ωB97M-V//r²SCAN+rVV10 gives the reaction O-H* + Ru(EtCp)2 → O-Ru(EtCp)* + EtCpH (Ru(EtCp)2 = bis(ethylcyclopentadienyl)ruthenium) at a full inhibitor layer of (dimethylamino)trimethylsilane (bound by SiMe3(NMe2) + H* → SiC3H9* + C2H7N; 2.0 per nm²) on β-Si3N4(0001) with 6.0 OH and 6.0 NH per nm² (1.50 nm² cell) (remark: not checked against measurements; an unconfirmed saddle; the slab has a lower form) a TS energy relative to separated reactants of 2.87 eV, a ΔE‡ (from the adsorbed state) of 3.60 eV and an inhibitor-induced shift in transition-state energy (inhibited minus uninhibited surface, each at its best site) of 1.78 eV.